Computed values

With WC, we obtain for a Sn atom occupying an Al lattice site (SnAl) in AlGaNAs in Pmn21 (1 of 8 replaced) a density of states within about 0.4 eV of the Fermi level of 0.120 states/eV per atom. Calculations on the (110) surface of Zr2TiAu in P4/mmm (6.6 Å film) with hybrid DFT (HSE06) yield a density of states within about 0.2 eV of the Fermi level of 0.840 states/eV per atom.